potassium lanthanum sulfide (KLaS$_4$) (space group P4/nbm) | r2SCAN+rVV10 | nearest neighbours (S–S) 2.10 Å | nearest neighbours (La–S) 2.99 Å | nearest neighbours (K–S) 3.31 Å